Calculated properties

orthorhombic BaS3 [Aea2, no. 41] by DFT-PBEsol → wavenumber of the lowest-lying optical phonon at the Brillouin zone centre (negative if imaginary) 46.58 1/cm
orthorhombic ordered Hg0.4Zn0.6S0.8Se0.2 [Imm2, no. 44] by DFT-PBEsol → incompressibility 68 GPa
tetragonal Mg3SnS4 [P4/mmm, no. 123], shear strain of +3.6% between the [100] and [001] directions by DFT-HSE06 → wavenumber of the lowest-lying optical phonon at the Brillouin zone centre (negative if imaginary) 63.90 1/cm
monoclinic GaB3P3Sb [Cm, no. 8] by DFT-r2SCAN → avg. NN distance at the B site (4 neighbors) 2.097 Å
In3Ga3NPSb4 [Pmm2] by LAK → density of states within about 0.4 eV of the Fermi energy 0.111 states/eV per atom
Li3Cl2At [Imm2], +2.4% biaxial strain in the (001) plane, other dimensions held by DFT-PBEsol → ε(0) 6.1
orthorhombic ordered In0.5Ga0.5P0.5Sb0.5 [Pmn2_1, no. 31] by PET-OMat-S (machine-learned potential) → formation energy -0.16 eV atom⁻¹
tetragonal Sc3MoRu2 [P4/mmm, no. 123] by DFT-r2SCAN → density of states within about 0.2 eV of the Fermi energy 0.837 states/eV per atom
Zr4BN3 [Pm-3m] by DFT-HSE06 → volume per atom 12.4 A^3/atom
rhombohedral PtNi3 [R-3m, no. 166] by EAM (force field) → wavenumber of the lowest-lying optical phonon at the Brillouin zone centre (negative if imaginary) 67.77 1/cm
Sr2IrRhN2 [Pmmm] by DFT-PBEsol → volume per atom 18.1 A^3/atom
tetragonal Cs2Na2OAt2 [I4/mmm, no. 139] by DFT-HSE06 (remark: without LO-TO splitting) → highest optical phonon frequency at Γ 300 1/cm